Computed values

1. Al3NPSb (Cm): PBEsol DOS within ~0.2 eV of E_F 0.178 states/eV per atom
2. HfTiAg (I4mm): PBEsol DOS within ~0.2 eV of E_F 0.504 states/eV per atom, mean Fermi velocity ⟨v_F⟩ 4.028 10⁵ m/s, Voigt–Reuss–Hill shear modulus 52.52 GPa, isotropic Young's modulus in the Voigt–Reuss–Hill (VRH) scheme 138.2 GPa, elastic stiffness c11 198.1 GPa, elastic stiffness c12 67.58 GPa
3. titanium, (10-10) thin film, ≈14 Å thick, Ti → Mo substitution at the outermost Ti sites: LDA DOS within ~0.2 eV of E_F 1.338 states/eV per atom
4. (1 0 0)-oriented orthorhombic ordered Ta0.5Nb0.5N surface (Imm2, #44), 8.7 Å slab: LDA DOS within ~0.2 eV of E_F 0.530 states/eV per atom
5. (0 1 0)-oriented h-Al2Ti surface, 17.9 Å slab: LDA DOS within ~0.2 eV of E_F 0.447 states/eV per atom
6. (1 1 0)-oriented cubic GaAg2Li surface (Fm-3m, #225), 9.0 Å slab: LDA (VWN) (remark: doubtful) DOS within ~0.2 eV of E_F 0.276 states/eV per atom
7. (1 1 0)-oriented orthorhombic SnHgTi2 surface (Pmmm, #47), 4.8 Å slab: PBE DOS within ~0.2 eV of E_F 1.218 states/eV per atom
8. In (Fm-3m), (001) surface, 21.1 Å film: PBE (remark: doubtful) DOS within ~0.2 eV of E_F 0.455 states/eV per atom